When B8O in Cm is calculated with r2SCAN meta-GGA, the distance to the next valence band is 0.65 eV.